Calculated properties

The point defect Pt_Ca^{0} in CaPtAl (space group Pbcm, #57) (24-atom supercell) was studied in r²SCAN+SOC, where its density of states N(E) averaged over approximately E_F ± 0.4 eV equals 0.408 states/eV per atom.
Ta5VCN5 (space group P3m1, #156) was studied in HSE06 hybrid DFT, where its density of states N(E) averaged over approximately E_F ± 0.4 eV equals 0.204 states/eV per atom.
The point defect Sn_As (5-fold site) in LaIrPdAs2 (space group P4/nmm, #129) (1 in every 16 substituted) was studied in optB88-vdW (remark: doubtful: the differences between the cells may be largely numerical noise or rounding), where its density of states N(E) averaged over approximately E_F ± 0.4 eV equals 0.446 states/eV per atom.
The point defect S_Se^{0} in V5Se2S2 (space group C2/m, #12) (27-atom supercell) was studied in HISS, where its density of states N(E) averaged over approximately E_F ± 0.4 eV equals 0.388 states/eV per atom.
Within r²SCAN+rVV10, Zr2NiSi3 (space group Fmmm, #69) is found to have a density of states N(E) averaged over approximately E_F ± 0.4 eV of 0.259 states/eV per atom.
Within r²SCAN+rVV10, the point defect O_C (site 1 of 2) in Nb4WC2N3 (space group P3m1, #156) (1 in every 8 substituted) is found to have a density of states N(E) averaged over approximately E_F ± 0.4 eV of 0.254 states/eV per atom.
The point defect Ga_i^{0} in Ba6GaSb2 (space group P31m, #157) (27-atom supercell) was studied in GGA-PBEsol, where its density of states N(E) averaged over approximately E_F ± 0.4 eV equals 0.757 states/eV per atom.
Within r²SCAN+SOC, a neutral Sb vacancy in CuSnSb (space group P3m1) (27-atom cell) is found to have a density of states N(E) averaged over approximately E_F ± 0.4 eV of 0.375 states/eV per atom.
ZrCoZn (space group P21/m, #11) was studied in MS-PBEl, where its density of states N(E) averaged over approximately E_F ± 0.4 eV equals 0.611 states/eV per atom.
Within GGA-PBEsol, Mg4NiRhCo2Sb4 (space group I222, #23) is found to have a density of states N(E) averaged over approximately E_F ± 0.4 eV of 0.609 states/eV per atom, a spin polarization near the Fermi level of -7.76 %, a maximum local spin moment of 0.826 Bohr magnetons and a mixing enthalpy with respect to Ibam Mg2RhCoSb2 and Ibam Mg2NiCoSb2 of 6.278 meV atom⁻¹.
Within r2SCAN meta-GGA, the point defect v_W^{0} in ordered W0.125Mo0.875 (space group R-3m, #166) (32-atom supercell) (remark: doubtful) is found to have a density of states N(E) averaged over approximately E_F ± 0.4 eV of 0.565 states/eV per atom.
Within optPBE-vdW, Zr4BTe4 (space group C2/m, #12) is found to have a density of states N(E) averaged over approximately E_F ± 0.4 eV of 0.377 states/eV per atom.
Sr2Ti2O5 (space group P4/mmm) was studied in SOGGA11, where its density of states N(E) averaged over approximately E_F ± 0.4 eV equals 0.357 states/eV per atom.
Within DFT-LDA, the point defect Cd_Mg (site 1 of 2) in SrMg2Rh (space group R3m, #160) (1 in every 16 substituted) is found to have a density of states N(E) averaged over approximately E_F ± 0.4 eV of 0.499 states/eV per atom.
Within HSE06 hybrid DFT, a neutral N vacancy (next to 3 Hf and 3 Y) in Y2Hf2N3 (space group C2/m) (35-atom cell) is found to have a density of states N(E) averaged over approximately E_F ± 0.4 eV of 0.320 states/eV per atom.
Within GGA-PBEsol, the point defect La_i^{0} in CaLa2Zn (space group P4/mmm, #123) (32-atom supercell) is found to have a density of states N(E) averaged over approximately E_F ± 0.4 eV of 1.210 states/eV per atom.
A neutral Al-on-Mo antisite in MoCuAl2 (space group Cmmm) (32-atom cell) was studied in HSE06 hybrid DFT, where its density of states N(E) averaged over approximately E_F ± 0.4 eV equals 0.297 states/eV per atom.
Hf5Zn2Al (space group Fmmm, #69) was studied in GGA-PBEsol (remark: doubtful: it relaxed to a cell whose proportions differ from the given one's by over 8%), where its density of states N(E) averaged over approximately E_F ± 0.4 eV equals 0.781 states/eV per atom.
The point defect Hf_Zr in Zr4NiCu (space group I422, #97) (1 in every 16 substituted) was studied in r2SCAN meta-GGA, where its density of states N(E) averaged over approximately E_F ± 0.4 eV equals 1.089 states/eV per atom.
Pd5Al3 (space group Pbam) was studied in HSE06 hybrid DFT, where its density of states N(E) averaged over approximately E_F ± 0.4 eV equals 0.271 states/eV per atom.
Ta substituting for Mo (8-fold site) in Nb3WMo4 (space group P4/mmm) (12.5% Ta) was studied in r2SCAN meta-GGA, where its density of states N(E) averaged over approximately E_F ± 0.4 eV equals 0.599 states/eV per atom.
Within GGA-PBEsol, PuNiC2 (space group Amm2, #38) is found to have a density of states N(E) averaged over approximately E_F ± 0.4 eV of 1.518 states/eV per atom, a spin polarization near the Fermi level of 78.51 % and a maximum local spin moment of 4.492 Bohr magnetons.
Within r2SCAN meta-GGA, Y3PbC (space group Pm-3m, #221) is found to have a density of states N(E) averaged over approximately E_F ± 0.4 eV of 0.436 states/eV per atom, a polycrystalline shear modulus in the Voigt-Reuss-Hill approximation of 64.12 GPa, a Hill-averaged Young's modulus of 153.1 GPa, a single-crystal elastic constant C11 of 179.8 GPa, a single-crystal elastic constant C12 of 35.09 GPa and a single-crystal elastic constant C44 of 59.15 GPa.
Within DFT-LDA, a neutral Mg vacancy in MgLa2Ge2 (space group P4/mbm) (30-atom cell) is found to have a density of states N(E) averaged over approximately E_F ± 0.4 eV of 0.496 states/eV per atom.